In2AlAsSb2 in P1, #1 by HSE12 -> strong-absorption onset (α = 10 μm⁻¹) 2.123 eV, reflectivity at 589 nm 36.10 %, extinction coefficient k at 589 nm 0.454, real part of the complex refractive index at 193 nm 1.149, extinction coefficient k at 193 nm 2.591